DFT results

- Si₃N₄, primary N recoil, β-Si3N4 structure, on a threefold axis, bonded to 3 Si, 182-atom cell at 0 K, kicked along [-0.73 0.22 0.51 1], 40° from pointing at a bonded neighbour, on a line that passes 0.4 Å from the Si atom 4.3 Å ahead: r²SCAN molecular dynamics (remark: not checked against measurements) threshold displacement energy (for any lasting damage) 15.0 eV, threshold displacement energy (for a Frenkel pair, not necessarily of the struck atom) 31.1 eV